The (110) surface of AuAgIn (I4mm) (4.5 Å film) was studied in HISS (remark: doubtful), where its N(E) within ~0.2 eV of E_F equals 0.411 states/eV per atom.

Within OFR2, Sc5Ru4Ga (P4/mmm, #123) is found to have a N(E) within ~0.4 eV of E_F of 0.725 states/eV per atom.

F_O (site 1 of 3) in GeGa2O4 (Ama2, #40) (1 in 24) was studied in r2SCAN, where its lattice constant a equals 8.333 Å, its b lattice parameter equals 9.840 Å, its lattice parameter c equals 5.111 Å, its mean dopant-site bond length (CN = 2) equals 1.933 Å and its volumetric strain based on volume per atom equals 1.884 %.

TiNbMo2N4 (P-6m2) was studied in BEEF-vdW (remark: doubtful: it includes the strain energy of another functional's geometry), where its ΔH_f equals -0.79 eV per atom.

Within LDA, a neutral O interstitial in BaMg3La2 (P4/mmm) (24-atom cell) is found to have a N(E) within ~0.4 eV of E_F of 1.016 states/eV per atom.

A neutral Fe-on-Co antisite (next to 4 Co, 2 Fe, 2 Mn and 4 Ni) in MnFe2Co3Ni6 (P2/m) (24-atom cell) was studied in HSE06, where its largest atomic spin magnetic moment equals 3.713 Bohr magnetons.

A 2D slab of SbSeCl (P21/m, #11) (1 layer) was studied in rVV10, where its hole conductivity effective mass (directional harmonic mean) equals 0.863 mₑ.

Ga_Sn in K2NbSnO6 (Fm-3m, #225) (1 in 4) was studied in r²SCAN+SOC (remark: doubtful: it includes the strain energy of another functional's geometry), where its substitution energy equals 1.97 eV.

Within r²SCAN+rVV10, Ni_Au in LaAuAgGe2 (I-4m2, #119) (20% Ni) is found to have a N(E) within ~0.4 eV of E_F of 0.296 states/eV per atom.

Within TPSS, Ta_Ga in zinc-blende GaSb (F-43m, #216) (12.5% Ta) (remark: doubtful: the moment doesn't fit the electron count, so bands are partly filled on this k-mesh) is found to have a total spin magnetic moment of the cell of 1.719 Bohr magnetons and a largest atomic spin magnetic moment of 0.912 Bohr magnetons.

Bi_Sb (10-fold site) in Au7Sb3 (C2/m, #12) (16.7% Bi) was studied in PBEsol, where its N(E) within ~0.4 eV of E_F equals 0.367 states/eV per atom.

Within r2SCAN, Sc2GaAl2N5 (R-3m, #166) is found to have a lattice constant a of 3.031 Å and a lattice parameter c of 36.70 Å.

Within r2SCAN, HfNbAu (P4/nmm, #129) is found to have a N(E) within ~0.2 eV of E_F of 0.736 states/eV per atom.

Within r²SCAN+D3(BJ), Si_Al in YAlGeO5 (Pbam, #55) (1 in 4) is found to have a calculated largest E_g near the Fermi energy of 3.897 eV and a calculated energy gap between occupied and unoccupied states of 0.000 eV.

Within rMGGAC, RbNaSe (P4/nmm, #129) is found to have a calculated largest E_g near the Fermi energy of 3.285 eV and a calculated energy gap between occupied and unoccupied states of 3.285 eV.

A neutral I-on-In antisite in K2NaInI4 (P2/m) (32-atom cell) was studied in HSE06, where its average displacement of first-nearest-neighbor atoms away from the defect site equals 0.095 Å and its maximum host-atom displacement equals 0.478 Å.